r2SCAN predicts that tetragonal Sc3ZrZn4 (P4/mmm, No. 123) has a field gradient Vzz (Zr) of 2.23 ×10²¹ V/m², a field gradient's asymmetry (Zr) of 0.00, a quadrupole coupling size (Zr) of 9.48 MHz and a highest NQR line (Zr) of 2.84 MHz.
r2SCAN predicts that trigonal LaPdPt2Al2 (P-3m1, No. 164) has an interband ε2 (0.5 eV) of 61, an interband ε2 (0.75 eV) of 40, an interband ε2 (1 eV) of 37, an interband ε2 (1.25 eV) of 28, an interband ε2 (1.5 eV) of 25 and an interband ε2 (2 eV) of 20.